Computed values

polar o-Hf0.5Zr0.5O2 with 6.25% of the cations replaced by La and 1.56% of the O sites left vacant as compensation, lattice-matched to the polar phase's (001) plane under +3% biaxial strain, own minimum-energy orientation, cation disorder from a single Hf15Zr15La2O63 SQS
functional: r2SCAN+rVV10
ECN(La): 6.5
average bond length of La: 2.411 Å
ECN(Hf): 6.4
average bond length of Hf: 2.138 Å
ECN(Zr): 6.2
average bond length of Zr: 2.145 Å